Calculated properties

Formula; Method; Calculated direct band gap [eV]
antifluorite K2PtBr6; HSE06@PBE; 2.198